DFT results

Crystal  Space group  Case  Functional  Conduction band minimum below the vacuum level [eV]
AuRbS2 (100) surface  P4/mbm  15.3 Å thick film  r2SCAN+SOC  4.36
AuPSr (11-20) surface  P63/mmc  8.6 Å thick film  mTASK  1.92
AsCaK (100) surface  P4/nmm  5.1 Å thick film  r2SCAN+D3(BJ)  1.59
Cd2HgTe3  -  film with its surfaces parallel to the (100) planes, t_film ≈ 14 Å, surface ∥ parent {11-20}_hex, S replacing the outermost Te  r2SCAN  4.46